Computed values

As35Ge34S31 glass
functional: r2SCAN meta-GGA
remark: a learned potential made the glass
static relative permittivity εr: 14.811

amorphous Ge28Se39Te33
functional: r2SCAN meta-GGA
remark: a learned potential made the glass
static relative permittivity εr: 14.143

TiO2-doped GeO2 glass (14 mol% TiO2)
functional: r2SCAN meta-GGA
remark: a learned potential made the glass
static relative permittivity εr: 6.408

Si0.71Y0.2La0.09O1.09N0.51 glass
functional: r2SCAN meta-GGA
remark: a learned potential made the glass
static relative permittivity εr: 11.015

SiO2-Na2O-Al2O3 glass (molar ratio 58.2:22.7:19.1)
functional: r2SCAN meta-GGA
remark: a learned potential made the glass
static relative permittivity εr: 6.208

HfO2-SiO2-Al2O3 glass (molar ratio 59.9:27.1:13)
functional: r2SCAN meta-GGA
remark: a learned potential made the glass
static relative permittivity εr: 12.417

amorphous Al39Sr26Hf23Sc12 oxide
functional: r2SCAN meta-GGA
remark: a learned potential made the glass
static relative permittivity εr: 12.674

HfO2-La2O3 glass (molar ratio 67.5:32.5)
functional: r2SCAN meta-GGA
remark: a learned potential made the glass
static relative permittivity εr: 22.824

ZrO2-HfO2 glass (44 mol% HfO2, balance ZrO2)
functional: r2SCAN meta-GGA
remark: a learned potential made the glass
static relative permittivity εr: 21.933

As44S38In18 glass
functional: r2SCAN meta-GGA
remark: a learned potential made the glass
static relative permittivity εr: 15.271

amorphous Si69Ge31 oxide
functional: r2SCAN meta-GGA
remark: a learned potential made the glass
static relative permittivity εr: 4.172

amorphous In74W15Sn11 oxide
functional: r2SCAN meta-GGA
remark: a learned potential made the glass
static relative permittivity εr: 16.791